Simulation summary

DFT-PBEsol predicts that the (010) facet of monoclinic ordered PtGe0.5Si0.5 (space group P2_1/m, #11) (film thickness 5.5 Å) has a surface formation energy of 1.5 J m⁻².

PET-OMAD-S (machine-learned potential) gives the (11-20) facet of rhombohedral YTeF (space group R-3m, #166) (film thickness 8.2 Å) a surface formation energy of 0.4 J m⁻².

MACE-MPA-0 (machine-learned potential) gives the (010) facet of monoclinic ordered Mg0.25Zn0.75O (space group Cm, #8) (film thickness 6.6 Å) a surface formation energy of 1.0 J m⁻².

DFT-PBEsol predicts that the (100) facet of orthorhombic TaW2 (space group Fmmm, #69) (film thickness 8.0 Å) (remark: doubtful: the cells may differ in a second way, such as a distortion that only some of them made, so their differences needn't come from the stated change) has a surface formation energy of 4.0 J m⁻².

r2SCAN+D3(BJ) gives the (100) facet of tetragonal BaCdSbF (space group P4/nmm, #129) (film thickness 4.6 Å) (remark: doubtful: it includes the strain energy of another functional's geometry) a surface formation energy of 0.6 J m⁻².

PET-OMAD-S (machine-learned potential) predicts that the (11-20) facet of rhombohedral MgCdZn2S4 (space group R3m, #160) (film thickness 7.8 Å) has a surface formation energy of 0.4 J m⁻².

As measured, SiO2 (quartz, P3121) has a mean surface energy of 0.78 J/m² (powder). SevenNet-0 (machine-learned potential) gives the (0001) facet of α-quartz silica (film thickness 7.3 Å) a surface formation energy of 2.2 J m⁻².

PET-MAD-S 1.6 (machine-learned potential) predicts that the (010) facet of orthorhombic TiTaSi4 (space group Amm2, #38) (film thickness 5.3 Å) has a surface formation energy of 2.2 J m⁻².

DFT-PBEsol predicts that the (11-20) surface of InAl2P2As (space group P3m1) (4.0 Å film) has a surface formation energy of 0.6 J m⁻².

rVV10 gives the (010) facet of monoclinic ordered Zr0.5Ti0.5Si (space group P2_1/m, #11) (film thickness 3.7 Å) (remark: doubtful: it includes the strain energy of another functional's geometry) a surface formation energy of 1.9 J m⁻².

MEAM (force field) predicts that the (110) facet of CsCl-type PdAl (film thickness 4.4 Å) has a surface formation energy of 1.4 J m⁻².

DFT-PBEsol predicts that the (001) surface of ZrTi4N5 (space group I4/m) (8.6 Å film) has a surface formation energy of 1.5 J m⁻².